Computed values

mBJ gives AgYO₂ (space group P6₃/mmc, hexagonal) a calculated band gap of 3.25 eV.

DFT (PBE) predicts that Mg₂ZnO₃ (space group P3̄m1, trigonal) ([0001] axis strained uniaxially by -3.6%) has a calculated band gap of 3.09 eV.

DFT (PBE) gives ordered MgS₀.₅Se₀.₅ (space group R3m, rhombohedral) a calculated band gap of 2.64 eV.

SCAN gives NaCrTeS₄ (space group P2/m, monoclinic) ([010] axis strained uniaxially by -4.5%) a calculated band gap of 0.97 eV.